Simulation summary

r2SCAN meta-GGA run on a-InGaZnO4 at a low density of 5.24 g/cm³, O atom (bonded to 3 In and 1 Ga; 2.68 Å from the defect) at an O vacancy holding two H (charge +2; as one H on metal and a hydroxyl; the missing O was bonded to 2 In and 1 Ga; nearest metals Ga at 1.8 Å, In at 2.3 Å, In at 2.4 Å, Ga at 3.2 Å and In at 3.4 Å) (remark: such values missed their lab check; a learned potential made the glass) finished: C_Q(¹⁷O) = 2.47 MHz, EFG asymmetry parameter η = 0.69